First-principles data

[r²SCAN] NZr in Fm3̄m, stretched along [111] with all other stress components relaxed to a constant 8 GPa hydrostatic pressure, stress and strain in excess of their hydrostatic values: H(ε = 15%) − H(ε = 0) in tension = 267.0 meV per atom, H(ε = 17.5%) − H(ε = 0) in tension = 360.2 meV per atom, H(ε = 20%) − H(ε = 0) in tension = 465.7 meV per atom